According to GGA-PBEsol, La2PTe in R3m, no. 160 has a density of states within about 0.2 eV of the Fermi energy of 0.639 states/eV per atom, a Fermi velocity averaged over the Fermi surface of 3.103 10⁵ m/s, an isotropic shear modulus μ (Hill approximation) of 35.00 GPa, a VRH-averaged elastic modulus E of 89.55 GPa, a stiffness matrix element C11 of 99.34 GPa and a stiffness matrix element C12 of 44.31 GPa. At the LDA level, a neutral Te vacancy (site 1 of 2) in HgZnTe2 in Pna21 (32-atom cell, from the pure elements) (remark: doubtful: it includes the strain energy of another functional's geometry) shows an E_f of 2.86 eV. According to r²SCAN, Pd3PtMg2 in Cmmm, no. 65 has a unit-cell parameter a of 4.015 Å, a cell parameter along the b axis of 12.21 Å and a lattice constant c of 3.775 Å. According to PBEsol+DMFT, Ru2ZrSiGe in I4mm, no. 107 has a maximum PM-phase persistent d-shell moment of 0.047 μB, a largest instantaneous d-shell moment m_inst of 1.431 μB and a quasi-particle mass in units of the bare band mass of 1.075.